Crystal & Functional & Remark & Density [g/cm³] & Young's modulus [GPa] & Mean coordination & Mean bond length [Å] & Formation energy [eV/atom] \\
\hline
a-Se0.51Si0.24Ge0.15Sb0.1 & r²SCAN+rVV10 & a learned potential made the glass & 4.044 & 23.2 & 2.89 & 2.414 & -0.223 \\
a-Ge0.36Te0.25As0.21S0.18 & r²SCAN+rVV10 & a learned potential made the glass & 4.736 & 30.0 & 2.94 & 2.513 & -0.00622 \\